We ran B2GP-PLYP-D3(BJ)//ωB97X-D3(BJ) on gaseous Te(CF3)Cl (name: chloro(trifluoromethyl)tellurium) (remark: not checked against measurements) and found that its vertical ionization energy is 9.20 eV, its adiabatic ionization energy is 9.05 eV, its vertical electron affinity is 0.92 eV, its adiabatic electron affinity is 2.05 eV and its anion vertical detachment energy is 3.59 eV.

We ran r²SCAN+rVV10 on a single Co adatom on Mo(110) with In in a quarter of its top layer (remark: the added element's arrangement is assumed) and found that its distance to the nearest Mo atom (at its lowest site) is 2.47 Å, its height above the clean surface's outermost atom (at its lowest site) is 1.14 Å, its Bader charge (at its lowest site) is -0.21 e and its magnitude of its Hirshfeld spin moment (at its lowest site) is 2.04 μB.

When the reaction [C5H14NSi]* + SiH(NMe2)3 → NMe2* + [C5H14NSi]SiH(NMe2)2* (SiH(NMe2)3 = tris(dimethylamino)silane) at a full inhibitor layer of (dimethylamino)trimethylsilane (bound by SiMe3(NMe2) → SiC5H14N* + ½ H2; 1.9 per nm²) on clean (0001) surface of ruthenium (10 Pa gas pressure, 1.57 nm² cell) is calculated with transition-state theory on r²SCAN+rVV10 (remark: not checked against measurements; from a constrained structure, not a true saddle; the final products' energy is unknown; with estimated vibrations), the log10 of the net rate per site in s⁻¹, ignoring competing reactions (150 °C) is -49.1, the log10 of the net rate per site in s⁻¹, ignoring competing reactions (250 °C) is -40.5 and the log10 of the net rate per site in s⁻¹, ignoring competing reactions (350 °C) is -34.6.

We ran HISS on a Si dangling bond (backed by three O) near the interface of SiO2 on Si0.75Ge0.25(001) strained to Si (3.6 Å into the amorphous SiO2 from interface 2, total charge 0, reaction: Si• + HCl → Si-Cl + H) (remark: one path at one site in one model; the released atom ends up bonded, not free; an end point may not be fully relaxed; not checked against measurements) and found that its forward barrier is 0.44 eV, its reverse barrier is 1.83 eV and its reaction energy (final less initial state) is -1.39 eV.

We ran r2SCAN on a Zn atom (bonded to 4 O; 3.42 Å from the defect) at interstitial H (charge -1; as H on metal; nearest metals Zn at 1.8 Å, In at 1.9 Å, Ga at 2.7 Å, In at 3.2 Å and Ga at 3.2 Å) in a-In–Ga–Zn–O with cation ratio In:Ga:Zn = 1:3:2 (remark: not checked against measurements; a learned potential made the glass; usually not the lowest form at this charge; without the cell's charged background, about 0.2 eV higher per unit of positive charge; with the core hole its sign may differ) and found that its initial-state Zn 1s binding-energy shift (relative to its element's mean in the defect-free film) is -0.20 eV and its initial-state Zn 1s binding-energy shift (relative to the same atom without the defect) is -0.01 eV.

When gaseous SnH3(CF3) (name: trihydrido(trifluoromethyl)tin) is calculated with ωB97X-D3(BJ), the Sn-H distance (center to ligand) is 1.694 Å, the Sn-C distance is 2.191 Å, the C-Sn-H angle is 107 degrees and the H-Sn-H angle is 112 degrees.

We ran HSE06 on r²SCAN geometries on a Zn atom (bonded to 5 O; 3.06 Å from the defect) at interstitial H (charge +1; as a hydroxyl; nearest metals Zn at 2.3 Å, Ga at 2.4 Å, Zn at 2.8 Å, Zn at 2.9 Å and Zn at 3.1 Å) in low-density amorphous InGaZnO$_4$ (5.53 g/cm³) (remark: such values missed their lab check; a learned potential made the glass) and found that its quadrupole coupling C_Q of ⁶⁷Zn is -17.8 MHz.

When a surface Ga atom (bonded to 3 N, and to O of the adsorbate; level with the adsorbate-free surface's top heavy atom) beside reacted acetic acid (split into C2H3O2 (on Ga) and H (on N)) on clean GaN(10$\bar{1}$0) surface (coverage = 1.01/nm2) is calculated with r²SCAN on r²SCAN+rVV10 geometries (remark: other products may be lower), the Bader charge of Ga (ground state) is 1.67 e and the Bader charge of Ga (with the core hole, counting its charge) is 2.00 e.

We ran CCSD(T)//ωB97X-D3(BJ) on gaseous SiBr(OMe) (name: bromo(methoxo)silicon) (remark: not checked against measurements) and found that its vertical ionization energy is 9.54 eV, its adiabatic ionization energy is 9.00 eV, its vertical electron affinity is 0.19 eV, its adiabatic electron affinity is 0.59 eV and its anion vertical detachment energy is 1.05 eV.

We ran ωB97X-D3(BJ) on the reactant complex of the gas-phase reaction MoH2Cp2 + SiF(OSiH3)3 → MoHCp2F + SiH(OSiH3)3 (singlet; second reactant: a molecular model of a fluoride; surface modeled: silica) and found that its Mo-H distance (bond that the reaction breaks) is 1.67 Å, its Mo-H Mayer bond order (bond that the reaction breaks) is 0.80, its Si-F distance (bond that the reaction breaks) is 1.59 Å, its Si-F Mayer bond order (bond that the reaction breaks) is 1.15, its Mo-F distance (bond that the reaction forms) is 4.21 Å and its Mo-F Mayer bond order (bond that the reaction forms) is 0.00.

When the reaction GaCH3(g) + NH2* → NH(GaH(CH3))* (insertion in a surface bond) at a surface Al atom on otherwise H-covered AlN(0001) (H on three top atoms in four, a neighbouring Al bears H, 1.00 nm² cell) is calculated with r²SCAN+rVV10 (remark: not checked against measurements; the surface rearranged as it relaxed), the reaction energy (from the separated reactants to the product) is -2.32 eV.

When the reaction Mo(N(CH3)2)(NH3)* → Mo(HN(CH3)2)(NH2)* on Mo/N-terminated β-Mo2N(001) is calculated with RPBE//rev-vdW-DF2 (remark: this method puts whole depositions too far uphill), the reaction energy (each species adsorbed separately) is -0.32 eV.

When the formation of surface-bound Al(CH$_3$)$_2$ and acac fragments from Al(acac)(CH$_3$)$_2$ adsorbed on the Al/Ir-terminated (110) facet of IrAl (acac: acetylacetonate) is calculated with harmonic transition-state theory on optB88-vdW//rev-vdW-DF2 (remark: the same calculation in rev-vdW-DF2 missed its lab check on barriers; a bond is so stretched that an adsorbate may be little more than its pieces; the saddle has no imaginary mode on a rigid slab; the barrier may be far too high, as the path may not begin at the reactant's lowest pose; DFT didn't follow the whole path), the log10 of the forward rate constant in s⁻¹ (200 °C) is 0.1, the log10 of the forward rate constant in s⁻¹ (300 °C) is 2.6 and the log10 of the forward rate constant in s⁻¹ (400 °C) is 4.4.

We ran LDA on wurtzite Al0.75Sc0.25N with Gd on 2.08% of the cation sites (stress-free, one quasi-random Al35Sc12GdN48 cell) and found that its static permittivity perpendicular to c (at fixed strain) is 9.61 and its static permittivity along c (at fixed strain) is 12.83.

When the gas-phase dissociative ionization e⁻ + RhCp(PF3) → RhCp + PF3⁺ + 2 e⁻ is calculated with B2GP-PLYP-D3(BJ)//ωB97X-D3(BJ) (remark: not checked against measurements; a ground state's spin is unsure), the thermochemical threshold energy at 0 K is 13.55 eV.

We ran PBEsol on HSE06 geometries on a Fe dopant on a Ga site (Fe$_\text{Ga}$) in beta-Ga$_2$O$_3$ (charge +1, spin 2, on the Ga site with 6 O at a mean 2.00 Å, about C1 symmetry, nucleus: O with 1 Fe at 1.87 Å and 2 Ga at 1.88 Å, 1.87 Å from the atom with the most spin) (remark: the ground state is unsure) and found that its isotropic ¹⁷O hyperfine coupling a is -6.63 MHz, its axial ¹⁷O hyperfine coupling b (A∥ = a + 2b) is -3.55 MHz, its quadrupole coupling eQVzz/h of ¹⁷O is 5.87 MHz and its net spin on the atom (in its Voronoi cell) is 0.108 electrons.

We ran PBE0-D3(BJ)//ωB97X-D3(BJ) on the gas-phase ion-pair formation e⁻ + Te(vinyl)Cl → Te(vinyl)⁺ + Cl⁻ + e⁻ (remark: not checked against measurements) and found that its thermochemical threshold energy at 0 K is 7.31 eV.

When SrIn (space group Fdd2) (r2SCAN structure, axes c < a < b) is calculated with r²SCAN with spin–orbit coupling + Boltzmann transport with a constant mean free path (remark: the same calculation in r2SCAN missed its lab check; its Fermi surface is small, so slight doping could change this greatly; so anisotropic that a polycrystal's value can lie far from the mean), the ordinary weak-field Hall coefficient at 295 K (negative if electron-like) (field along a) is -32.0 ×10⁻¹⁰ m³/C, the ordinary weak-field Hall coefficient at 295 K (negative if electron-like) (field along b) is 69.7 ×10⁻¹⁰ m³/C, the ordinary weak-field Hall coefficient at 295 K (negative if electron-like) (field along c) is -84.0 ×10⁻¹⁰ m³/C and the ordinary weak-field Hall coefficient at 295 K (negative if electron-like) (averaged over directions) is -15.5 ×10⁻¹⁰ m³/C.

We ran RPBE//r²SCAN+rVV10 on the reaction O-H* + SiH2(NEt2)2 → O-SiH2(NEt2)* + HNEt2 (first ligand exchange) on hydroxylated (101) surface of α-cristobalite SiO$_2$, 4.9 OH nm⁻², all single silanols (1.63 nm² slab cell) (remark: not checked against measurements) and found that its adsorption energy before reaction (negative if bound) is 0.36 eV, its reaction energy (from the separated reactants to the separated products) is -0.50 eV, its reaction energy (from the separated reactants to the separated products, at the best site found) is -0.65 eV, its reaction energy (from the separated reactants to the adsorbed products, before desorption) is -0.12 eV and its desorption energy of the gaseous product is -0.38 eV.

We ran ωB97M-V//ωB97X-D3(BJ) on gaseous W(CO)4(N2) (name: tetracarbonyl(dinitrogen)tungsten) and found that its root-mean-square radius of the extra electron's orbital in the relaxed anion is 2.2 Å.

We ran one-shot HSE06 on r²SCAN+rVV10 orbitals and geometries on an isolated Al$_2$O$_3$(001) slab of 6 cation layers built from the θ phase (C2/m) (indexing cell 11.8 × 2.9 × 5.6 Å, surface cell 2×1, HF coverage per face: 2 per 34 Å²) (remark: not checked against measurements; sensitive to the arrangement of H; the k-mesh can miss a band edge) and found that its ionisation energy (mean of both faces) is 9.14 eV, its electron affinity (mean of both faces) is 2.33 eV and its computed band gap (counting any surface states) is 6.81 eV.

We ran r²SCAN-D4//ωB97X-D3(BJ) on the gas-phase dissociative ionization e⁻ + GaCl3(C2H4) → GaCl3 + C2H4⁺ + 2 e⁻ (remark: not checked against measurements) and found that its thermochemical threshold energy at 0 K is 10.65 eV.

We ran r²SCAN with spin–orbit coupling on ReZrSi (space group P$\bar{6}$2m, no. 189) (r2SCAN-relaxed structure) and found that its ballistic conductance per area (across the (0001) plane) is 0.297 ×10¹⁵ S/m², its ballistic conductance per area (across the (10-10) plane) is 0.127 ×10¹⁵ S/m², its ballistic conductance per area (across the (11-20) plane) is 0.131 ×10¹⁵ S/m² and its ballistic conductance per area (across the (10-11) plane) is 0.272 ×10¹⁵ S/m².

When the reaction Hf(OiPr)4 → Hf(OiPr)3* + OiPr* (Hf(OiPr)4 = tetraisopropoxohafnium) at a full inhibitor layer of aniline (bound by aniline → C6H6N* + ½ H2; 2.0 per nm²), less one molecule per cell, on clean (110) surface of tungsten (10 Pa gas pressure, 1.48 nm² cell) is calculated with transition-state theory on rev-vdW-DF2//r²SCAN+rVV10 (remark: not checked against measurements; an unconfirmed saddle; with estimated vibrations), the Arrhenius activation energy of the reaction from the adsorbed state (250 °C) is 0.69 eV, the log10 of the rate constant of the reaction from the adsorbed state in s⁻¹ (250 °C) is 6.5, the log10 of the reverse rate constant in s⁻¹ (250 °C) is 12.1 and the log10 of the forward rate per site in s⁻¹, ignoring the reverse reaction (250 °C) is 4.1.